Calculated properties

Calculations on Na2PbBr4 (Cmmm) with r2SCAN yield a density ρ of 4.301 g/cc, a mean NN distance of 3.022 angstrom, an a-axis length of 8.414 angstrom, a lattice constant b of 12.16 angstrom, a lattice parameter c of 4.323 angstrom and a ⟨d_NN⟩ (Pb site, 6-fold coordination) of 3.029 angstrom.

With r2SCAN, we obtain for VRuPtAu (Pmmm, no. 47) (remark: doubtful: two programs disagree under PBEsol) a density ρ of 15.12 g/cc.

Calculations on BaSr2BPO3 (P63mc, no. 186) with r2SCAN yield a density ρ of 4.162 g/cc, a mean NN distance of 2.073 angstrom, an a-axis length of 5.335 angstrom, a lattice parameter c of 13.02 angstrom, a mean nearest-neighbour (NN) distance of strontium for a coordination number of 3 of 2.581 angstrom and a mean nearest-neighbour (NN) distance of barium for a coordination number of 3 of 2.723 angstrom.

With r2SCAN, we obtain for In2AgSn2 (P-3m1) a density ρ of 7.172 g/cc, a mean NN distance of 2.923 angstrom, an a-axis length of 4.456 angstrom, a lattice parameter c of 7.742 angstrom and a ⟨d_NN⟩ (In site, 8-fold coordination) of 3.132 angstrom.

With r2SCAN, we obtain for 9R Cu a density ρ of 9.225 g/cc, a mean NN distance of 2.521 angstrom, an a-axis length of 2.521 angstrom, a lattice parameter c of 18.71 angstrom and a minimum nearest-neighbour distance for Cu of 2.521 angstrom. In experiments on Cu (fc cubic, Fm-3m), the density is 8.96 g/cm³ (293 K).

With PBEsol, we obtain for CaEr2S3 (P-3m1, no. 164) a density ρ of 6.179 g/cc, a mean NN distance of 2.755 angstrom, an a-axis length of 3.899 angstrom, a lattice parameter c of 9.611 angstrom and a ⟨d_NN⟩ (Er site, 6-fold coordination) of 2.749 angstrom.

With r2SCAN, we obtain for Ta2W2Ru (C2/m, no. 12) a density ρ of 17.05 g/cc, a mean NN distance of 2.712 angstrom, an a-axis length of 13.16 angstrom, a lattice constant b of 4.425 angstrom, a lattice parameter c of 2.808 angstrom and a lattice parameter β (conventional cell) of 98.25 deg.

With r2SCAN, we obtain for CrAs2 (P63/mmc, no. 194) a density ρ of 6.501 g/cc, a mean NN distance of 2.404 angstrom, an a-axis length of 3.364 angstrom, a lattice parameter c of 10.52 angstrom and an average distance from the As site to the atoms in its nearest-neighbour shell of 2.404 angstrom.

Calculations on LuSH (P63/mmc, no. 194) with PBEsol yield a density ρ of 8.472 g/cc, a mean NN distance of 2.309 angstrom, an a-axis length of 3.611 angstrom, a lattice parameter c of 7.222 angstrom and a ⟨d_NN⟩ (Lu site, 3-fold coordination) of 2.085 angstrom.

With HSE06+D3, we obtain for In2SSe2 (R-3m, no. 166) a density ρ of 5.658 g/cc, a mean NN distance of 2.665 angstrom, an a-axis length of 3.901 angstrom, a lattice parameter c of 28.03 angstrom and a ⟨d_NN⟩ (In site, 6-fold coordination) of 2.737 angstrom.

Calculations on MgCdZn5Se7 (R3m, no. 160) with HSE06 yield a density ρ of 4.943 g/cc, a mean NN distance of 2.491 angstrom, an a-axis length of 4.093 angstrom, a lattice parameter c of 70.62 angstrom and a ⟨d_NN⟩ (Se site, 4-fold coordination) of 2.513 angstrom.

Calculations on Zn3TeN4 (I-42m, no. 121) with HSE06 yield a density ρ of 6.255 g/cc, a mean NN distance of 1.975 angstrom, an a-axis length of 4.662 angstrom, a lattice parameter c of 9.276 angstrom and a ⟨d_NN⟩ (Te site, 4-fold coordination) of 1.934 angstrom.

Calculations on ordered HgTe0.25S0.75 (P-43m, no. 215) with PBEsol yield a density ρ of 7.699 g/cc, a mean NN distance of 2.599 angstrom, an a-axis length of 6.049 angstrom, a mean nearest-neighbour (NN) distance of tellurium for a coordination number of 4 of 2.760 angstrom and a mean nearest-neighbour (NN) distance of sulfur for a coordination number of 4 of 2.576 angstrom.

Calculations on Nb3Ag2 (Fmmm, no. 69) with r2SCAN yield a density ρ of 9.285 g/cc, a mean NN distance of 2.811 angstrom and a mean nearest-neighbour (NN) distance of silver for a coordination number of 14 of 3.042 angstrom.

With r2SCAN, we obtain for RbNaHgF6 (P312, no. 149) a density ρ of 4.033 g/cc, a mean NN distance of 2.184 angstrom, an a-axis length of 5.832 angstrom and a ⟨d_NN⟩ (Rb site, 6-fold coordination) of 2.803 angstrom.

With r2SCAN+rVV10, we obtain for Mo3Se4Te2 (P-3m1, no. 164) a density ρ of 7.123 g/cc, a mean NN distance of 2.585 angstrom, an a-axis length of 3.368 angstrom, a lattice parameter c of 20.38 angstrom and a ⟨d_NN⟩ (Mo site, 6-fold coordination) of 2.610 angstrom.

With r2SCAN, we obtain for Ca2Sb (P4/nmm) a density ρ of 3.562 g/cc, a mean NN distance of 3.205 angstrom, an a-axis length of 4.735 angstrom, a lattice parameter c of 8.397 angstrom and an average distance from the Ca site to the atoms in its nearest-neighbour shell of 3.330 angstrom. When Ca2Sb (I4mm) is measured, the density is 3.65 g/cm³ (single crystal).

Calculations on Rb3YCl6 (R-3, no. 148) with HSE06 yield a density ρ of 2.550 g/cc, a mean NN distance of 2.839 angstrom, an a-axis length of 8.132 angstrom, a lattice parameter c of 19.03 angstrom and a ⟨d_NN⟩ (Y site, 6-fold coordination) of 2.645 angstrom.

Calculations on GaSbAs2 (R-3m, no. 166) with PBEsol yield a density ρ of 6.702 g/cc, a mean NN distance of 2.729 angstrom, an a-axis length of 3.910 angstrom, a lattice parameter c of 19.16 angstrom and a ⟨d_NN⟩ (Sb site, 6-fold coordination) of 2.844 angstrom.

With r2SCAN, we obtain for BaMgTe2 (Pnma, no. 62) a density ρ of 4.671 g/cc, a mean NN distance of 2.973 angstrom, an a-axis length of 8.256 angstrom, a lattice constant b of 4.615 angstrom, a lattice parameter c of 15.56 angstrom and a ⟨d_NN⟩ (Te site, 2-fold coordination) of 2.791 angstrom.

Calculations on Ir3PtSi4 (P4/mmm) with r2SCAN yield a density ρ of 13.70 g/cc, a mean NN distance of 2.601 angstrom, an a-axis length of 2.825 angstrom, a lattice parameter c of 13.43 angstrom and an average distance from the Si site to the atoms in its nearest-neighbour shell of 2.751 angstrom.

Calculations on NbB2 (R-3m) with r2SCAN yield a density ρ of 6.001 g/cc, a mean NN distance of 1.998 angstrom, an a-axis length of 3.014 angstrom, a lattice parameter c of 12.09 angstrom and a ⟨d_NN⟩ (Nb site, 8-fold coordination) of 2.411 angstrom. Experiment gives NbB2 (hexagonal, P6/mmm) a density of 6.97 g/cm³.

With r2SCAN, we obtain for HfAgGa2 (P4/mmm, no. 123) a density ρ of 10.31 g/cc, a mean NN distance of 2.867 angstrom, an a-axis length of 4.182 angstrom, a lattice parameter c of 3.923 angstrom and a ⟨d_NN⟩ (Hf site, 12-fold coordination) of 2.897 angstrom.

Calculations on W2RuN (P-6m2, no. 187) with r2SCAN yield a density ρ of 16.01 g/cc, a mean NN distance of 2.316 angstrom, an a-axis length of 2.813 angstrom, a lattice parameter c of 7.306 angstrom and a ⟨d_NN⟩ (W site, 3-fold coordination) of 2.174 angstrom.

Calculations on Cu2CdGeTeSSe2 (Cm, no. 8) with r2SCAN yield a density ρ of 5.562 g/cc, a mean NN distance of 2.384 angstrom, an a-axis length of 8.217 angstrom, a lattice constant b of 8.206 angstrom, a lattice parameter c of 6.855 angstrom and a lattice parameter β (conventional cell) of 125.6 deg.

Calculations on LiH2N (Cm, no. 8) with HSE06 yield a density ρ of 1.164 g/cc, a mean NN distance of 1.270 angstrom, an a-axis length of 5.332 angstrom, a lattice constant b of 3.717 angstrom, a lattice parameter c of 3.422 angstrom and a lattice parameter β (conventional cell) of 105.0 deg. In experiments on LiH2N (tetragonal, I-4), the density is 1.18 g/cm³.

With PBEsol, we obtain for Ta2Co3Cu (R-3m, no. 166) a density ρ of 13.40 g/cc, a mean NN distance of 2.474 angstrom, an a-axis length of 4.764 angstrom, a lattice parameter c of 11.39 angstrom and a ⟨d_NN⟩ (Ta site, 16-fold coordination) of 2.802 angstrom.

With r2SCAN, we obtain for NaLiBF5 (C2/c, no. 15) a density ρ of 2.485 g/cc, a mean NN distance of 1.617 angstrom, a lattice constant b of 7.807 angstrom, a lattice parameter c of 6.872 angstrom, a lattice parameter β (conventional cell) of 121.0 deg and a mean nearest-neighbour (NN) distance of sodium for a coordination number of 6 of 2.279 angstrom.

With r2SCAN, we obtain for Sc2Zr2FeRuCo2 (I4mm, no. 107) a density ρ of 7.174 g/cc, a mean NN distance of 2.724 angstrom, an a-axis length of 4.492 angstrom, a lattice parameter c of 12.55 angstrom, a mean nearest-neighbour (NN) distance of ruthenium for a coordination number of 14 of 2.926 angstrom and a mean nearest-neighbour (NN) distance of iron for a coordination number of 14 of 2.922 angstrom.

Calculations on CaCdSe2 (P4/mmm) with r2SCAN yield a density ρ of 5.216 g/cc, a mean NN distance of 2.910 angstrom, an a-axis length of 4.116 angstrom, a lattice parameter c of 5.835 angstrom and a ⟨d_NN⟩ (Cd site, 6-fold coordination) of 2.913 angstrom.

Calculations on MgZn3S2Te2 (R3m, no. 160) with r2SCAN yield a density ρ of 4.491 g/cc, a mean NN distance of 2.458 angstrom, an a-axis length of 4.109 angstrom, a lattice parameter c of 40.94 angstrom and a ⟨d_NN⟩ (Mg site, 4-fold coordination) of 2.706 angstrom.

With r2SCAN, we obtain for SbVO4 (I41/amd) a density ρ of 4.854 g/cc, a mean NN distance of 1.814 angstrom, an a-axis length of 7.128 angstrom, a lattice parameter c of 6.375 angstrom and a ⟨d_NN⟩ (Sb site, 8-fold coordination) of 2.383 angstrom. Experiment gives SbVO4 (P42/mnm) a density of 5.98 g/cm³.